Calculated properties

B3LYP run on rutile titanium dioxide finished: ε_inf = 6.24 [experimental value: electronic permittivity = 7.37 (rutile, weighted mean over directions)]
PBE0 run on B2 cesium iodide finished: ε_inf = 3.03 [experimental value: electronic permittivity = 3.03 (CsCl type)]